Simulation summary

compound, space group, case, functional, remark, result
α-quartz SiO₂, -, "fluorine-zirconium pair (F_O–Zr_Si), defect charge of +1", DFT-r2SCAN, such values missed their lab check, "initial-state shift in O 1s core-electron binding energy (ΔCEBE) from its perfect-crystal value, for a single atom 3.4 Å from the defect center 0.64 eV; initial-state O 1s ΔBE referenced to the defect-free host (1 atom, distance to defect center 3.7 Å, algebraic minimum over 2 nonequivalent sites at that distance) 0.64 eV; initial-state O 1s core-level binding energy shift relative to the pristine crystal for an atom 3.7 Å from the defect center (higher value of 2 inequivalent site types at that distance) 2.23 eV; initial-state shift in O 1s core-electron binding energy (ΔCEBE) from its perfect-crystal value, for a single atom 3.8 Å from the defect center 1.31 eV; initial-state shift in O 1s core-electron binding energy (ΔCEBE) from its perfect-crystal value, for a single atom 3.9 Å from the defect center 2.06 eV; initial-state O 1s ΔBE referenced to the defect-free host (1 atom, distance to defect center 4.2 Å, algebraic minimum over 2 nonequivalent sites at that distance) 0.46 eV"
alpha-Al₂O₃, R3̄c, "chlorine-chlorine pair (Cl_O–Cl_O), defect charge of +2", DFT-r2SCAN, such values missed their lab check, "initial-state shift in O 1s core-electron binding energy (ΔCEBE) from its perfect-crystal value, for a single atom 4.0 Å from the defect center 0.91 eV; initial-state shift in O 1s core-electron binding energy (ΔCEBE) from its perfect-crystal value, for a single atom 4.4 Å from the defect center 0.90 eV"
monoclinic ZrO₂, P2₁/c, "aluminum-hydrogen pair (Al_Zr–Hᵢ), defect charge of 0", DFT-r2SCAN, such values missed their lab check, "initial-state shift in O 1s core-electron binding energy (ΔCEBE) from its perfect-crystal value, for a single atom 1.2 Å from the defect center 1.15 eV; initial-state shift in O 1s core-electron binding energy (ΔCEBE) from its perfect-crystal value, for a single atom 1.6 Å from the defect center -0.21 eV; initial-state shift in O 1s core-electron binding energy (ΔCEBE) from its perfect-crystal value, for a single atom 2.2 Å from the defect center -0.29 eV; initial-state shift in O 1s core-electron binding energy (ΔCEBE) from its perfect-crystal value, for a single atom 2.3 Å from the defect center -0.21 eV; initial-state shift in O 1s core-electron binding energy (ΔCEBE) from its perfect-crystal value, for a single atom 2.7 Å from the defect center -0.29 eV; initial-state shift in O 1s core-electron binding energy (ΔCEBE) from its perfect-crystal value, for a single atom 2.8 Å from the defect center -0.59 eV"
ordered Hf₀.₅Zr₀.₅O₂, Pc, "tungsten-vacancy pair (W_Hf–V_Hf), polar orthorhombic phase, alternating Hf/Zr (001) layers, charge state -2", DFT-r2SCAN, such values missed their lab check, "initial-state shift in O 1s core-electron binding energy (ΔCEBE) from its perfect-crystal value, for a single atom 1.0 Å from the defect center 1.22 eV; initial-state O 1s ΔBE referenced to the defect-free host (1 atom, distance to defect center 2.4 Å, algebraic minimum over 2 nonequivalent sites at that distance) -0.81 eV; initial-state O 1s core-level binding energy shift relative to the pristine crystal for an atom 2.4 Å from the defect center (higher value of 2 inequivalent site types at that distance) 0.53 eV; initial-state shift in O 1s core-electron binding energy (ΔCEBE) from its perfect-crystal value, for a single atom 2.5 Å from the defect center -0.96 eV; initial-state O 1s ΔBE referenced to the defect-free host (1 atom, distance to defect center 2.6 Å, algebraic minimum over 2 nonequivalent sites at that distance) -0.04 eV; initial-state O 1s core-level binding energy shift relative to the pristine crystal for an atom 2.6 Å from the defect center (higher value of 2 inequivalent site types at that distance) 0.51 eV"
monoclinic HfO2, P21/c, "interstitial Cu, charge +3", DFT-r2SCAN, such values missed their lab check, "oxygen 1s initial-state chemical shift in binding energy, referenced to the perfect lattice and averaged over the 2 atoms in the lower-valued of 2 distinct sets lying 1.8 Å from the centre of the defect 1.98 eV; initial-state ΔEB(O 1s) w.r.t. perfect crystal (avg. of 2 atoms at r = 1.8 Å from defect center, higher-valued of 2 site types at this r) 2.06 eV; initial-state contribution to the O 1s XPS binding-energy shift from the pristine crystal, averaged over 2 atoms 2.6 Å from the defect centre 0.69 eV; initial-state contribution to the O 1s XPS binding-energy shift from the pristine crystal, averaged over 2 atoms 3.1 Å from the defect centre 0.67 eV; initial-state shift in O 1s core-electron binding energy (ΔCEBE) from its perfect-crystal value, for a single atom 3.4 Å from the defect center 0.58 eV; initial-state contribution to the O 1s XPS binding-energy shift from the pristine crystal, averaged over 2 atoms 4.1 Å from the defect centre 0.79 eV"
monoclinic Ga₂O₃, -, "fluorine incorporated on the oxygen sublattice (F_O), net charge +1, at the O lattice position having 3 Ga atoms 1.84 to 1.94 Å away", DFT-r2SCAN, such values missed their lab check, "initial-state shift in O 1s core-electron binding energy (ΔCEBE) from its perfect-crystal value, for a single atom 2.7 Å from the defect center 0.67 eV; initial-state contribution to the O 1s XPS binding-energy shift from the pristine crystal, averaged over 2 atoms 2.8 Å from the defect centre 0.49 eV; oxygen 1s initial-state chemical shift in binding energy, referenced to the perfect lattice and averaged over the 2 atoms in the lower-valued of 2 distinct sets lying 2.9 Å from the centre of the defect 0.44 eV; initial-state ΔEB(O 1s) w.r.t. perfect crystal (avg. of 2 atoms at r = 2.9 Å from defect center, higher-valued of 2 site types at this r) 0.53 eV; oxygen 1s initial-state chemical shift in binding energy, referenced to the perfect lattice and averaged over the 2 atoms in the lower-valued of 2 distinct sets lying 3.0 Å from the centre of the defect 0.30 eV; initial-state ΔEB(O 1s) w.r.t. perfect crystal (avg. of 2 atoms at r = 3.0 Å from defect center, higher-valued of 2 site types at this r) 0.39 eV"
ZnGaInO₄, P2/m, "zinc-vacancy pair (Zn_Ga–V_O), host with row-type Ga–Zn order, defect in charge state +1 on the O site (neighbors: 2 Ga at 1.88–2.15 Å, 2 Zn at 1.97 Å)", DFT-r2SCAN, such values missed their lab check, "initial-state shift in O 1s core-electron binding energy (ΔCEBE) from its perfect-crystal value, for a single atom 2.0 Å from the defect center 0.67 eV; initial-state shift in O 1s core-electron binding energy (ΔCEBE) from its perfect-crystal value, for a single atom 2.2 Å from the defect center 0.29 eV; initial-state contribution to the O 1s XPS binding-energy shift from the pristine crystal, averaged over 2 atoms 2.5 Å from the defect centre -0.02 eV; initial-state shift in O 1s core-electron binding energy (ΔCEBE) from its perfect-crystal value, for a single atom 3.1 Å from the defect center 1.07 eV; initial-state shift in O 1s core-electron binding energy (ΔCEBE) from its perfect-crystal value, for a single atom 3.2 Å from the defect center 1.07 eV; initial-state contribution to the O 1s XPS binding-energy shift from the pristine crystal, averaged over 2 atoms 3.4 Å from the defect centre 0.59 eV"
bixbyite In₂O₃, -, "fluorine-gallium pair (F_O–Ga_In), net charge +1, at the In lattice position having 6 O atoms 2.13 to 2.23 Å away", DFT-r2SCAN, such values missed their lab check, "initial-state shift in O 1s core-electron binding energy (ΔCEBE) from its perfect-crystal value, for a single atom 3.4 Å from the defect center 0.43 eV; initial-state shift in O 1s core-electron binding energy (ΔCEBE) from its perfect-crystal value, for a single atom 3.9 Å from the defect center 0.33 eV; initial-state shift in O 1s core-electron binding energy (ΔCEBE) from its perfect-crystal value, for a single atom 4.1 Å from the defect center 0.33 eV; initial-state shift in O 1s core-electron binding energy (ΔCEBE) from its perfect-crystal value, for a single atom 4.2 Å from the defect center 0.28 eV"